First-principles data

## Cr₅B₃ (101) surface (I4/mcm), a half-occupied layer of B termination above Cr, B and Cr
r2SCAN meta-GGA results
outer atoms move out from slab middle (B): -0.31 Å

## AlRhRuZr (100) surface (F4̄3m), a half-occupied layer of RuRh termination above ZrAl
r2SCAN meta-GGA results
outer atoms move out from slab middle (Rh): -0.29 Å
outer atoms move out from slab middle (Ru): -0.29 Å

## YB₃O₆ (011) surface (Ibam), O termination above O and B
r2SCAN meta-GGA results
outer atoms move out from slab middle (O): 0.01 Å

## Au₂Y₃ (201) surface (P4/mbm), Au termination above Y
r2SCAN meta-GGA results
outer atoms move out from slab middle (Au): -0.24 Å

## MoTaC (001) surface (P4/nmm), TaC termination above Mo
r2SCAN meta-GGA results
outer atoms move out from slab middle (Ta): -0.16 Å
outer atoms move out from slab middle (C): 0.08 Å

## NiAs-type CoSe (101̄1) surface (P6₃/mmc), a half-occupied layer of Co termination above Se
r2SCAN meta-GGA results
outer atoms move out from slab middle (Co): -2.32 Å

## Pt₃Ta₂S₈ (010) surface (Pbam), S termination above Pt and S
r2SCAN meta-GGA results
outer atoms move out from slab middle (S): 0.03 Å

## δ-SrSiO₃ (100) surface, O termination above O and Sr
r2SCAN meta-GGA results
outer atoms move out from slab middle (O): -0.13 Å

## ZrTaC2 (R-3m), (0001) surface, ending in half a plane of Zr over C
r2SCAN meta-GGA results
outer atoms move out from slab middle (Zr): -0.25 Å

## C5H10N7NaO2 (P-1), (010) surface, ending in H over O
r2SCAN+rVV10 results
outer atoms move out from slab middle (H): -0.27 Å

## CuC₂N₃ (100) surface (Cmcm), CuC₂N₃ termination above CuC₂N₃
r2SCAN+rVV10 results
outer atoms move out from slab middle (C): 0.03 Å
outer atoms move out from slab middle (Cu): -0.22 Å

## NiPS (110) surface (P2₁3), S termination above Ni₂PS
r2SCAN meta-GGA results
outer atoms move out from slab middle (S): 0.06 Å

## In₂MgN₂ (0001) surface (R3̄m), In termination above N
r2SCAN meta-GGA results
outer atoms move out from slab middle (In): 0.02 Å

## Ni₂UGe₂ (001) surface (I4/mmm), a half-occupied layer of U termination above Ge
r2SCAN meta-GGA results
outer atoms move out from slab middle (U): -0.36 Å

## Mg₂Ba₃Sb₄ (010) surface (C2/m), Mg2Ba3Sb4 termination above Mg2Ba3Sb4
r2SCAN+rVV10 results
outer atoms move out from slab middle (Mg): -0.16 Å

## YCoC₆N₆ (112̄0) surface (P6₃/mmc), 2 C termination above 2 N and YCoC₂N₂
r2SCAN meta-GGA results
outer atoms move out from slab middle (C): -1.10 Å

## AlCo₂Ta₂Sb (001) surface (I4̄2d), a half-occupied layer of Co termination above Ta₂AlSb
r2SCAN meta-GGA results
outer atoms move out from slab middle (Co): 0.02 Å

## NaCaMn₂H₂P₃O₁₂ (101̄) surface (C2/c), O (out of MnPO₂) termination above O, MnPO (out of MnPO₂) and O
r2SCAN+U results
outer atoms move out from slab middle (O): -0.27 Å

## Ir₃InBa₄O₁₂ (201̄) surface (C2/m), a half-occupied layer of In termination above Ba
r2SCAN meta-GGA results
outer atoms move out from slab middle (In): 0.14 Å

## jeppeite (Ti₆K₂O₁₃), (100)-oriented surface, a half-occupied layer of O termination above K
r2SCAN meta-GGA results
outer atoms move out from slab middle (O): -0.18 Å

## Rb₂GeS₃ (111̄) surface (C2/m), Rb termination above S
r2SCAN+rVV10 results
outer atoms move out from slab middle (Rb): -0.23 Å

## α-MnMoO4-type VCrO₄ (010) surface, 2 O (out of 6 O) termination above Cr, a half-occupied layer of V, 4 O (out of 6 O) and Cr₂V₂O₄
r2SCAN+U results
outer atoms move out from slab middle (O): 0.02 Å

## InSbSe₂ (101̄4) surface (R3̄m), InSbSe₂ termination above InSbSe₂
r2SCAN+rVV10 results
outer atoms move out from slab middle (Se): -0.14 Å
outer atoms move out from slab middle (Sb): -0.18 Å
outer atoms move out from slab middle (In): 0.06 Å

## Sc₄S₃ (110) surface (Cmmm), a half-occupied layer of S termination above 2 Sc
r2SCAN meta-GGA results
outer atoms move out from slab middle (S): 0.04 Å